First-principles data

Formula, System, Method, Remark, "Core-level B 1s binding energy (from the vacuum level of the adsorbate-free surface, calibrated to one measured line) [eV]"
amorphous InGaZnO4 with 6.9 OH per nm², "B atom (in BCl; bonded to Cl, and to 2 O of the surface) of the adsorbed product of the step O-H* + O-BCl2* → (O)2BCl* + HCl (earlier: BCl3 binds at O-H and loses Cl as HCl), coverage 0.86 per nm²", r2SCAN ΔSCF on r2SCAN+rVV10 geometries, "its lab check passed, but had no case like this; one small patch, and a learned potential made the glass; the surface is metastable, as it has a lower form; the product may have lower forms", 196.72